| Crystal | Symmetry | Method | Result |
|---|---|---|---|
| tetragonal Er₂MgGa₂ | P4/mbm | r²SCAN | mass per unit volume 7.37 g/cm^3; decomposition energy (negative if stable) 11 meV atom⁻¹; density of states at the Fermi level 0.56 per eV per atom |
| orthorhombic Ni₂Ir | Cmcm | r²SCAN | mass per unit volume 14.39 g/cm^3; decomposition energy (negative if stable) 47 meV atom⁻¹; cohesion energy 5.44 eV per atom; density of states at the Fermi level 1.28 per eV per atom |
| tetragonal Ca₂CuAl₄Ge₂ | I4/mmm | r²SCAN | mass per unit volume 3.77 g/cm^3; decomposition energy (negative if stable) 29 meV atom⁻¹; cohesion energy 3.79 eV per atom; density of states at the Fermi level 0.31 per eV per atom |
| rhombohedral ordered Ta₀.₅Nb₀.₅C | R3̄m | r²SCAN | mass per unit volume 11.06 g/cm^3; decomposition energy (negative if stable) 18 meV atom⁻¹; cohesion energy 8.07 eV per atom; density of states at the Fermi level 0.33 per eV per atom |
| rhombohedral Sc₅C | R3̄m | r²SCAN | mass per unit volume 3.02 g/cm^3; decomposition energy (negative if stable) 38 meV atom⁻¹; cohesion energy 4.88 eV per atom; density of states at the Fermi level 0.72 per eV per atom |
| orthorhombic LiPd₂Pt | Cmmm | r²SCAN | mass per unit volume 12.03 g/cm^3; decomposition energy (negative if stable) -11 meV atom⁻¹; cohesion energy 4.24 eV per atom; density of states at the Fermi level 0.81 per eV per atom |
| tetragonal W₂CuAl₅ | P4/mmm | r²SCAN | mass per unit volume 8.12 g/cm^3; decomposition energy (negative if stable) 30 meV atom⁻¹; cohesion energy 4.89 eV per atom; density of states at the Fermi level 0.09 per eV per atom |
| tetragonal LaRh₂As₂ | P4/nmm | r²SCAN | mass per unit volume 8.81 g/cm^3; decomposition energy (negative if stable) -10 meV atom⁻¹; cohesion energy 5.18 eV per atom; density of states at the Fermi level 0.52 per eV per atom |
| Zr2S | P63/mmc | r²SCAN | mass per unit volume 5.81 g/cm^3; decomposition energy (negative if stable) 21 meV atom⁻¹; cohesion energy 6.01 eV per atom; density of states at the Fermi level 0.36 per eV per atom |
| hexagonal Hf₅Ge₃ | P6₃/mcm | r²SCAN | mass per unit volume 12.20 g/cm^3; decomposition energy (negative if stable) 7 meV atom⁻¹; cohesion energy 6.22 eV per atom; density of states at the Fermi level 0.37 per eV per atom |
| cubic Ta₃SiN₄ | Pm3̄m | r²SCAN | mass per unit volume 12.29 g/cm^3; decomposition energy (negative if stable) 782 meV atom⁻¹; cohesion energy 6.49 eV per atom; density of states at the Fermi level 0.37 per eV per atom |
| tetragonal Li₂CaZn₄ | I4/mmm | r²SCAN | mass per unit volume 4.38 g/cm^3; decomposition energy (negative if stable) 26 meV atom⁻¹; cohesion energy 1.82 eV per atom; density of states at the Fermi level 0.33 per eV per atom |
| Sc2TeS | R3m | r²SCAN | mass per unit volume 4.91 g/cm^3; decomposition energy (negative if stable) 41 meV atom⁻¹; cohesion energy 5.04 eV per atom; density of states at the Fermi level 0.12 per eV per atom |
| orthorhombic Mn₂Fe₃Al₃ | Immm | r²SCAN | mass per unit volume 5.66 g/cm^3; decomposition energy (negative if stable) 63 meV atom⁻¹; cohesion energy 4.10 eV per atom; density of states at the Fermi level 0.48 per eV per atom |
| SiN2 | Pa-3 | r²SCAN | mass per unit volume 4.26 g/cm^3; decomposition energy (negative if stable) 378 meV atom⁻¹; cohesion energy 5.36 eV per atom |
| Ca2Ni6P5 | I4/mmm | r²SCAN | mass per unit volume 5.56 g/cm^3; decomposition energy (negative if stable) 16 meV atom⁻¹; cohesion energy 4.59 eV per atom; density of states at the Fermi level 0.53 per eV per atom |